crystal	case	functional	remark	relaxation volume (charge -3, Fermi level at the valence band top) [Å³]	relaxation volume (charge -3, Fermi level at the conduction band bottom) [Å³]
hexagonal La2O3	missing lanthanum atom adjacent to boron at the lanthanum position (V_{La}–B_{La}), ground-state configuration along the migration path	r2SCAN	a rival form or path lies close; an unsure charge correction; not checked against measurements	7.5	6.6